Task: estimate the r2SCAN+rVV10 result for a surface N atom (bonded to 2 H, and to O of the adsorbate; accepting an H bond from N, donating an H bond to N; 0.4 Å above the adsorbate-free surface's top heavy atom) beside reacted atomic O (turned into H2NO (with NH2 from the slab, on Si)) on α-cristobalite SiO2(101) surface with 4.9 NH2 groups per nm² (coverage = 0.61/nm2) (remark: one of several forms of this termination; the surface is metastable, as it has a lower form; other products may be lower).
Answer: distance from N to its nearest bonded H neighbour 1.02 angstrom, longest N-H bond distance 1.03 angstrom, surface–adsorbate N–O bond length 1.45 angstrom, H···acceptor distance of the hydrogen bond accepted from N 2.00 angstrom and length of the hydrogen bond donated to nitrogen, measured between H and the acceptor 2.05 angstrom